Computed values

reaction Mo(N(CH3)2)4* → Mo(N(CH3)2)3* + N(CH3)2* on Mo(111) by rev-vdW-DF2 (remark: this method missed its lab check) → activation barrier from the adsorbed reactant 0.01 eV, energy of the transition state relative to the gas-phase reactant -3.57 eV
loss of a C atom from CCHCHCHCC* to the Rh(211) surface, leaving CCHCHCHC* + C* by optB88-vdW//rev-vdW-DF2 (remark: the same calculation in rev-vdW-DF2 missed its lab check) → activation barrier from the adsorbed reactant 1.25 eV